- MnFe3PdNi3 in P4mm: PBE (remark: doubtful) formation energy 0.0 eV atom⁻¹
- α-CsSb in P2₁2₁2₁: PET-OMat-S (machine-learned potential) formation energy -0.5 eV atom⁻¹
- hexagonal Mn₂Mo in P6₃/mmc: PET-OMat-S (machine-learned potential) formation energy -0.1 eV atom⁻¹
- hexagonal LaCo₃Ga₂ in P6/mmm: PBE formation energy -0.3 eV atom⁻¹
- orthorhombic CoNiGeSi in Pmn2₁: PBE formation energy -0.3 eV atom⁻¹
- VTa2MoSi8 in P4/mmm: LDA formation energy -0.5 eV atom⁻¹
- W2RuFe3 in Ama2: PBEsol formation energy 0.0 eV atom⁻¹
- rhombohedral Na₂Mn₃TaO₈ in R-3m: WC (remark: not the ground state; doubtful: it includes the strain energy of another functional's geometry) formation energy -2.0 eV atom⁻¹